With rev-vdW-DF2, we obtain for atomic F on the Si-terminated tetragonal MoSi2(112) surface (the most weakly bound atom of an adsorbed layer of 9.7 F atoms/nm² (8 per cell), with the others left on the surface, most stable site) a ν_min(F) (lowest of 3 modes, fixed host) of 111 cm^-1, a F vibrational frequency (second highest of three modes, frozen lattice) of 208 cm^-1 and a highest of the three vibrational frequencies of F (host atoms fixed) of 662 cm^-1.